Formula & Case & Theory & Remark & Initial-state part of the Ta 4f7/2 shift (relative to Ta bonded to 5 F in gaseous TaF5) [eV] \\
\hline
Si(100)-(2×1), with one OH and one H on each dimer, and every OH on the same side of the row & Ta atom (bonded to 5 F, and to O of the surface) of intact adsorbed TaF5, coverage 0.85 per nm² & r2SCAN ΔSCF on r2SCAN+rVV10 geometries & not checked against measurements; the surface is metastable, as it has a lower form; less sure for a transition metal in a compound & -1.05 \\